HSE06-D3(BJ)//r2SCAN+rVV10 run on clean GaAs(111)A-2×2, neutral Al atom on Ga's site, 1.66 nm² cell (remark: r2SCAN+rVV10 missed its lab check) finished: segregation energy from the fifth atomic layer to the top atomic layer (negative if favourable) = 0.25 eV, segregation energy from the fifth to the third atomic layer (negative if favorable) = -0.02 eV
HSE06-D3(BJ)//r2SCAN+rVV10 run on H-covered 4H-SiC(000-1), neutral P atom on C's site, 0.98 nm² cell (remark: r2SCAN+rVV10 missed its lab check; a state is metallic, and so sensitive to the k-mesh; its electronic state is in doubt) finished: segregation energy from the fifth atomic layer to the top atomic layer (negative if favourable) = -0.68 eV, segregation energy from the fifth atomic layer to the third atomic layer (negative if favourable) = -0.16 eV, segregation energy from the fifth atomic layer to the top atomic layer, with that site's H gone to the gas as ½ H2 (negative if favourable) = -2.56 eV